compound & space group & system & theory & result & observed \\
\hline
Cs2RbInF6 & Fm-3m, no. 225 & - & GGA-PBE & crystal density 4.306 g/cm3; ⟨d$_{NN}$⟩ 2.434 angstrom; lattice constant a 9.637 angstrom; average distance from the In site to its 6 nearest neighbors 2.114 angstrom & - \\
ordered CdS$_{0.75}$Se$_{0.25}$ & P3m1, no. 156 & - & GGA-PBE & crystal density 4.845 g/cm3; ⟨d$_{NN}$⟩ 2.574 angstrom; lattice constant a 4.230 angstrom; unit cell dimension c 27.64 angstrom; average distance from the Cd site to its 4 nearest neighbors 2.591 angstrom & - \\
B2 CsI & - & - & GGA-PBE & crystal density 4.234 g/cm3; ⟨d$_{NN}$⟩ 4.045 angstrom; lattice constant a 4.671 angstrom; average distance from the Cs site to its 8 nearest neighbors 4.045 angstrom & density 4.5 g/cm³ (undoped), a = 4.58 Å (CsCl type, X-ray diffraction) \\
WO$_3$ & Pm-3m, no. 221 & uniaxial strain ε = -2% along [001] & GGA-PBEsol & crystal density 7.093 g/cm3; ⟨d$_{NN}$⟩ 1.886 angstrom; minimum first-shell coordination distance d$_{min}$ of W 1.866 angstrom; longest W–neighbour distance in the first coordination sphere 1.907 angstrom; average transverse strain 0.139 % & unstrained WO3 (P21/c): density 7.16 g/cm³ (specific gravity) \\
LiCuHBr & P3m1, no. 156 & - & GGA-PBEsol & crystal density 4.353 g/cm3; ⟨d$_{NN}$⟩ 2.029 angstrom; lattice constant a 3.366 angstrom; unit cell dimension c 5.886 angstrom; average distance from the H site to its 4 nearest neighbors 1.942 angstrom & - \\
ordered CdSn$_{0.5}$Ge$_{0.5}$As$_2$ & I-4, no. 82 & - & r²SCAN & crystal density 5.534 g/cm3; ⟨d$_{NN}$⟩ 2.523 angstrom; lattice constant a 6.063 angstrom; unit cell dimension c 11.68 angstrom; average distance from the Sn site to its 4 nearest neighbors 2.623 angstrom & - \\
Pb2SnTiO6 & I4mm & - & GGA-PBEsol & crystal density 8.698 g/cm3; ⟨d$_{NN}$⟩ 2.073 angstrom; lattice constant a 5.653 angstrom; unit cell dimension c 8.088 angstrom; average distance from the Sn site to its 6 nearest neighbors 2.063 angstrom & - \\
Ga$_5$NSb$_4$ & Imm2, no. 44 & - & GGA-PBE & crystal density 5.530 g/cm3; ⟨d$_{NN}$⟩ 2.413 angstrom; lattice constant a 4.185 angstrom; unit-cell parameter b 21.06 angstrom; unit cell dimension c 5.791 angstrom; average distance from the N site to its 4 nearest neighbors 2.148 angstrom & - \\
HfRh$_3$ & Pm-3m, no. 221 & biaxially strained by -2.4% in the (001) plane & r²SCAN & crystal density 13.81 g/cm3; ⟨d$_{NN}$⟩ 2.702 angstrom; minimum first-shell coordination distance d$_{min}$ of Hf 2.702 angstrom; longest Hf–neighbour distance in the first coordination sphere 2.771 angstrom; ε$_{zz}$ (z normal to the (001) plane) 2.485 % & - \\
AlBNP & P3m1 & - & rVV10 & crystal density 2.698 g/cm3; ⟨d$_{NN}$⟩ 1.924 angstrom; lattice constant a 3.078 angstrom; unit cell dimension c 12.42 angstrom; average distance from the P site to its 3 nearest neighbors 2.141 angstrom & - \\
NiO & P4$_2$/mnm, no. 136 & - & GGA-PBEsol & crystal density 5.734 g/cm3; ⟨d$_{NN}$⟩ 1.874 angstrom; lattice constant a 5.528 angstrom; unit cell dimension c 2.831 angstrom; average distance from the Ni site to its 4 nearest neighbors 1.894 angstrom & NiO (cubic, Fm-3m): density 6.67 g/cm³ (298 K) \\
ScInAl$_2$O$_6$ & R32, no. 155 & R32-ordered, unlike-pair fraction 0% & GGA-PBEsol & crystal density 4.984 g/cm3; ⟨d$_{NN}$⟩ 1.964 angstrom; lattice constant a 5.127 angstrom; unit cell dimension c 27.20 angstrom & - \\
InGaO2 & P63/mmc & - & DFT-LDA & crystal density 7.301 g/cm3; ⟨d$_{NN}$⟩ 2.046 angstrom; lattice constant a 2.963 angstrom; unit cell dimension c 12.95 angstrom; average distance from the In site to its 2 nearest neighbors 2.232 angstrom & - \\
Co$_2$ZnAs & Fm-3m, no. 225 & - & GGA-PBEsol & crystal density 9.213 g/cm3; ⟨d$_{NN}$⟩ 2.472 angstrom; lattice constant a 5.709 angstrom; average distance from the As site to its 8 nearest neighbors 2.472 angstrom & - \\
ZrSiGe$_2$ & Amm2, no. 38 & - & GGA-PBE & crystal density 5.231 g/cm3; ⟨d$_{NN}$⟩ 2.543 angstrom; lattice constant a 4.033 angstrom; unit-cell parameter b 3.639 angstrom; unit cell dimension c 11.45 angstrom; average distance from the Zr site to its 4 nearest neighbors 2.739 angstrom & - \\
RbBiS$_2$ & R-3m, no. 166 & - & GGA-PBE & crystal density 5.047 g/cm3; ⟨d$_{NN}$⟩ 2.998 angstrom; lattice constant a 4.195 angstrom; unit cell dimension c 23.22 angstrom; average distance from the S site to its 3 nearest neighbors 2.882 angstrom & - \\
MgCdCu2O4 & P3m1 & - & GGA-PBEsol & crystal density 5.666 g/cm3; ⟨d$_{NN}$⟩ 1.996 angstrom; lattice constant a 3.503 angstrom; unit cell dimension c 9.039 angstrom; average distance from the Cu site to its 4 nearest neighbors 2.019 angstrom & - \\
TiNbCu4 & F-43m & - & DFT-LDA & crystal density 8.583 g/cm3; ⟨d$_{NN}$⟩ 2.517 angstrom; lattice constant a 6.736 angstrom; average distance from the Cu site to its 6 nearest neighbors 2.382 angstrom & - \\
CuNi$_2$O$_4$ & Fd-3m, no. 227 & biaxially strained by +1.6% in the (001) plane & GGA-PBEsol & crystal density 6.122 g/cm3; ⟨d$_{NN}$⟩ 1.908 angstrom; minimum first-shell coordination distance d$_{min}$ of O 1.902 angstrom; longest O–neighbour distance in the first coordination sphere 1.944 angstrom & - \\
In$_2$Ga$_3$BSb$_6$ & P3m1, no. 156 & - & DFT-LDA & crystal density 5.837 g/cm3; ⟨d$_{NN}$⟩ 2.567 angstrom; lattice constant a 4.277 angstrom; unit cell dimension c 21.20 angstrom; average distance from the B site to its 4 nearest neighbors 2.476 angstrom & - \\
NbSiC2 & P3m1 & - & GGA-PBE & crystal density 4.849 g/cm3; ⟨d$_{NN}$⟩ 1.967 angstrom; lattice constant a 3.213 angstrom; unit cell dimension c 16.67 angstrom; average distance from the Nb site to its 4 nearest neighbors 2.088 angstrom & - \\
ordered GeSe$_{0.25}$S$_{0.75}$ & Pm-3m, no. 221 & - & GGA-PBEsol & crystal density 4.915 g/cm3; lattice constant a 5.398 angstrom; average distance from the Ge site to its 6 nearest neighbors 2.699 angstrom & - \\
AlB$_6$Sb$_7$ & Fmm2, no. 42 & - & PBE+D3(BJ) & crystal density 5.061 g/cm3; ⟨d$_{NN}$⟩ 2.172 angstrom; lattice constant a 6.994 angstrom; unit-cell parameter b 27.08 angstrom; unit cell dimension c 6.541 angstrom; average distance from the Sb site to the atoms in its nearest-neighbour shell 2.160 angstrom & - \\
BaPbAsBr & Pmm2, no. 25 & - & GGA-PBE & crystal density 4.318 g/cm3; ⟨d$_{NN}$⟩ 2.982 angstrom; lattice constant a 4.455 angstrom; unit-cell parameter b 5.481 angstrom; unit cell dimension c 7.865 angstrom; average distance from the Br site to its 4 nearest neighbors 3.345 angstrom & - \\